First-principles data

The reaction RuO4 → RuO4 (which only trades O with the surface, and is left with no bond to it) on a-SiO2 with 4.1 F/nm² (surface cell area 1.45 nm², p = 10 Pa) was studied in transition-state theory on HSE06-D3(BJ)//r2SCAN+rVV10 (remark: r2SCAN+rVV10 missed its lab check on sticking probabilities; one patch of a glass that a learned potential made; the slab has a lower form; with estimated vibrations), where its Arrhenius activation energy referenced to the adsorbed state at 250 °C equals 2.65 eV, its log10 of the forward rate constant from the adsorbed state (s⁻¹) at 250 °C equals -14.4 and its log10 of the reactive sticking coefficient at 250 °C equals -24.8.